Calculated properties

SrMg<sub>2</sub>Pd [Cmcm, #63]
functional: r2SCAN
volume: 25.4 A^3/atom

VPd<sub>6</sub>Au [Fm-3m, #225]
functional: r2SCAN
volume: 15.2 A^3/atom

Rb<sub>2</sub>Zn<sub>3</sub>F<sub>8</sub> [R-3m, #166]
functional: r²SCAN+rVV10
volume: 16.0 A^3/atom

Ba<sub>2</sub>RhZn [P6<sub>3</sub>/mmc, #194]
functional: r²SCAN+rVV10
volume: 35.0 A^3/atom